[TiO(C6H4NO2)(OH)3]2- (solvent: water), distorted octahedral, singlet, ligand bound by 1 carboxyl O and 1 ring N; ligand, in any protonation state: picolinate; B3LYP-D4/C-PCM with no outer waters; highest vibrational wavenumber in the harmonic approximation: 3821 1/cm
[AsO3(H3SiO4)]2- (solvent: water), tetrahedral, singlet, ligand bound by 1 O, protonated at O ×3; ligand, in any protonation state: silicate; B3LYP-D4/C-PCM with no outer waters; highest vibrational wavenumber in the harmonic approximation: 3809 1/cm
aqueous [Ag(SO4)2]³⁻, linear, singlet, ligand bound by 2 sulfuryl O; ligand, in any protonation state: sulfate; B3LYP-D4/C-PCM with no outer waters; highest vibrational wavenumber in the harmonic approximation: 1090 1/cm
[Sn(HPO4)(OH)(H2O)]⁻ dissolved in water, distorted trigonal pyramidal, singlet, ligand bound by 1 phosphoryl O, protonated at phosphoryl O; ligand, in any protonation state: phosphate; B3LYP-D4/C-PCM with no outer waters; highest vibrational wavenumber in the harmonic approximation: 3801 1/cm
[Pt(C2H3N3)2(H2O)2]²⁺ complex in water, square planar, singlet, ligand bound by 2 ring N, protonated at ring N ×2; ligand, in any protonation state: 1,2,4-triazole; B3LYP-D4/C-PCM with no outer waters; highest vibrational wavenumber in the harmonic approximation: 3767 1/cm
[Ti(C7H5O3)(OH)(H2O)3]²⁺ complex in water, distorted octahedral, singlet, ligand bound by 1 carboxyl O and 1 phenolic O, protonated at carboxyl O; ligand, in any protonation state: salicylate; B3LYP-D4/C-PCM with no outer waters; highest vibrational wavenumber in the harmonic approximation: 3805 1/cm
aqueous [Ti(C6H5O3)(OH)(H2O)3]²⁺, distorted octahedral, singlet, ligand bound by 1 carbonyl O and 1 phenolic O; ligand, in any protonation state: maltolate; B3LYP-D4/C-PCM with no outer waters; highest vibrational wavenumber in the harmonic approximation: 3801 1/cm
[Ir(C2H3O2)(H2O)5]²⁺ complex in water, octahedral, singlet, ligand bound by 1 carboxyl O; ligand, in any protonation state: acetate; B3LYP-D4/C-PCM with no outer waters; highest vibrational wavenumber in the harmonic approximation: 3767 1/cm